Calculated properties

## a free-standing (101) film of 4 cation layers cut from anatase (I41/amd) TiO2, 2×1 cell, with 4 HF taken up on each face per 39 Å² cell
LDA on r2SCAN+rVV10 geometries results
remark: not checked against measurements; these methods wrongly put other TiO2 phases below rutile
E − E(bulk P42/mnm rutile + free HF) at 0 K: -454.6 meV per cation
energy of the bulk counterpart above bulk rutile (P42/mnm): -35.8 meV per cation